DFT results

We ran DFT-HSE06 on CsSnICl2 (P4/mbm) and found that its calculated energy band gap is 1.09 eV.

We ran r2SCAN+rVV10 on Tl2CoBr4 (P2_1/m) and found that its cell volume per atom is 31.5 A^3/atom.